{"compound": "amorphous indium gallium oxide with an atomic In:Ga ratio of 2:1", "system": "O atom (bonded to 1 In and 2 Ga at 1.84 to 2.10 Å), defect-free, quenched sample 3", "method": "LAK on r2SCAN geometries", "remark": "such values missed their lab check; a learned potential made the glass", "¹⁷O quadrupole coupling C_Q (eQV_zz/h) [MHz]": 4.36}